Computed values

When PdNa<sub>2</sub>O<sub>3</sub> (space group C2/m, No. 12) is calculated with r²SCAN, the conduction-band density-of-states effective mass is 2.6 m_0, the effective density of states at the conduction band edge at 300 K is 1.1e+20 per cm³, the splitting between the lowest and second-lowest conduction bands is 0.22 eV, the hole mass is 2.4 m_0, the hole DOS effective mass is 4.6 m_0 and the effective density of states for holes at T = 300 K is 2.5e+20 per cm³.